Within MACE-MPA-0 (machine-learned potential), a Sn_{Te}^0 center (site 2 of 2) in monoclinic ordered SnS0.75Se0.75Te0.5 in Pm, #6 (24-atom simulation cell, with respect to the elemental phases) (remark: doubtful: it includes the strain energy of another functional's geometry) is found to have a ΔEf of 0.3 eV.